With PET-OMat-S+D3(BJ) (machine-learned potential), we obtain for SnSSe [P6_3mc] ((0001) in-plane biaxial strain of +3%) a lowest optical phonon at the zone centre (negative if imaginary) of 27.28 cm⁻¹.
With PBEsol, we obtain for Fe2Pt3Ni3 [Cm] a volume of 12.7 Å³ per atom.
Calculations on Sc4AsTeSeS [Imma] (Imma configuration, 100% heteroatomic pairs) with LDA yield a transverse speed of sound in a polycrystal of 3.334 km/s and an elastic Debye temperature of 409.6 K.
Calculations on CuSbTe [Pmn2_1] with r2SCAN yield a computed band gap of 0.00 eV.
With MS-PBEl, we obtain for FeZr2Ga2 [P4/mbm] a density of states within about 0.2 eV of the Fermi level of 0.609 states/eV per atom, a spin polarisation near the Fermi level of -8.65 % and a largest spin moment on one atom of 2.316 μB.
Calculations on Xe [Fmmm] with HSE06+D3 yield an onset of strong absorption (10 per μm) of 7.986 eV, a reflectance at 589 nm of 2.946 %, a refractive index at 589 nm of 1.414, an extinction coefficient at 589 nm of 0.000, a refractive index at 193 nm of 1.572 and an extinction coefficient at 193 nm of 0.000. In the lab, Xe (solid, Fm-3m) shows a refractive index of 1.49 (40 K).
With r2SCAN, we obtain for NiPtAg4Cu10 [Pm] (uniaxial strain ε = +3% along [001]) a density of states within about 0.4 eV of the Fermi level of 0.375 states/eV per atom, an energy relative to the unstrained cell of 6.231 meV/atom and a uniaxial stress, positive in tension of 5.000 GPa.
Calculations on PdNi2Sn [P4/mmm] with v2-sregTM yield a density of states within about 0.2 eV of the Fermi level of 0.595 states/eV per atom and a mean Fermi velocity of 1.732 10⁵ m/s.
Calculations on Ta4Pt3 [P6/mmm] with EAM (force field) yield an elastic constant C44 of 33.61 GPa, a Poisson's ratio (Hill average) of 0.377, a longitudinal speed of sound in a polycrystal of 3.730 km/s, a transverse speed of sound in a polycrystal of 1.656 km/s and an elastic Debye temperature of 214.7 K.
Calculations on MoPt7 [I4/mmm] with EAM (force field) yield a shear modulus (Hill average) of 54.32 GPa, a Young's modulus (Hill average) of 152.1 GPa, an elastic constant C11 of 302.1 GPa, an elastic constant C12 of 227.0 GPa, an elastic constant C13 of 231.2 GPa and an elastic constant C33 of 301.7 GPa.
Calculations on GaSnO3 [P-31m] with r2SCAN yield a volume of 14.8 Å³ per atom.
Calculations on zinc-blende GaN (uniaxial strain ε = -1.6% along [110]) with HSE06 yield a density of 6.167 g/cm³, a mean distance to the nearest neighbour of 1.938 Å, a shortest distance from N to its first shell of neighbours of 1.938 Å, a longest distance from N to its first shell of neighbours of 1.946 Å and a mean transverse strain of 0.387 %. In the lab, unstrained GaN (zincblende, F-43m) shows a density of 6.095 g/cm³.
Calculations on RhAgNiAl5 [P3m1] with LDA yield a computed band gap of 0.00 eV.
With LDA (VWN), we obtain for V2Se [P4/nmm] a density of states within about 0.2 eV of the Fermi level of 0.825 states/eV per atom.
With LDA, we obtain for AuH4WNTe4 [I-4] a hole mass (harmonic mean over directions) of 0.585 m_e.
Calculations on Fe5CoGa2 [Pbam] (-0.5% uniaxial strain along [100]) with PBEsol yield a volume of 11.6 Å³ per atom.